| Formula | Space group | Functional | Result |
|---|---|---|---|
| scacchite (Cl2Mn) | No. 166 | r2SCAN+U+rVV10 | net spin moment 0.00 μB per atom |
| AlCrZn2 | No. 123 | r2SCAN meta-GGA | average QTAIM charge of Cr 0.35 e; average QTAIM charge of Zn -0.55 e; average QTAIM charge of Al 0.74 e |
| Au6MgY5 | No. 71 | r2SCAN meta-GGA | principal EFG component Vzz at the Mg site 0.06 ×10²¹ V/m²; EFG asymmetry parameter η at the Mg site 0.38; absolute value of the nuclear quadrupole coupling constant of magnesium 0.265 MHz; frequency of the uppermost Mg NQR line 0.077 MHz |
| AuInTb | No. 189 | r2SCAN meta-GGA | occupation n_5p per In atom 2.4; occupied In 5p band center relative to the Fermi level -2.78 eV |
| C2Sc2Zr | No. 166 | r2SCAN meta-GGA | mean atomic volume 16.3 Å3/atom |
| B2F8Fe | No. 12 | r2SCAN+U+rVV10 | compression modulus 22 GPa |
| InNi2Pt | No. 139 | r2SCAN meta-GGA | principal EFG component Vzz at the Ni site 1.02 ×10²¹ V/m²; EFG asymmetry parameter η at the Ni site 0.00; absolute value of the nuclear quadrupole coupling constant of nickel 4.01 MHz; frequency of the uppermost Ni NQR line 2.01 MHz; principal EFG component Vzz at the In site 2.55 ×10²¹ V/m²; EFG asymmetry parameter η at the In site 0.00 |
| CaGaAl | P4/nmm | r2SCAN meta-GGA | average interband contribution to Im(ε) in the 800–2500 nm range 13 |
| Ag3Ca3P2Si | No. 189 | r2SCAN meta-GGA | mean atomic volume 20.0 Å3/atom |
| AsBiO4 | No. 141 | r2SCAN meta-GGA | electron mass m* in the basal (ab) plane 1.1 m₀; electron effective mass along the c axis 2.2 m₀ |
| La8BiSb5 | I-4 | r2SCAN+rVV10 | net spin magnetic moment including spin–orbit interaction 2.21 μB per formula unit |
| Al4PdRh3 | No. 123 | r2SCAN meta-GGA | unscreened plasma frequency 4.70 eV; Fermi velocity vF (rms) 6.11 ×10⁵ m/s; ρ0λ product 15.9 ×10⁻¹⁶ Ω m²; smallest principal plasma frequency 4.30 eV; plasma frequency along the direction where it is highest 5.41 eV; product of bulk resistivity and mean free path (ρ0λ) along the optimal axis 13.8 ×10⁻¹⁶ Ω m² |
| MgCd3Te4 | I-42m | r2SCAN+rVV10 shifted to the HSE06 gap | n(0) 2.56; electronic dielectric constant 6.55; RI at 589 nm 2.92; long-wavelength refractive-index anisotropy 0.002; Δn at 589 nm 0.003; photon energy at which the direct absorption coefficient reaches 1 μm⁻¹ 2.04 eV |
| CoGaO4Rh | No. 91 | r2SCAN+U | absolute value of the nuclear quadrupole coupling constant of gallium 6.44 MHz; frequency of the uppermost Ga NQR line 3.27 MHz; principal EFG component Vzz at the Rh site -0.89 ×10²¹ V/m²; EFG asymmetry parameter η at the Rh site 0.26 |
| Co4TaZr | No. 216 | r2SCAN meta-GGA | net spin moment 0.83 μB per atom |
| Cr3Ni6Rh2 | P-1 | r2SCAN meta-GGA | computed band gap 0.00 eV |